{"formula": "monoclinic PtAg3", "sg": "P2/m", "case": "same cell size and shape as PtCu3", "xc": "PBE", "mean NN distance [Å]": 2.548, "Ag-site bond length averaged over the 14 nearest neighbours [Å]": 2.752}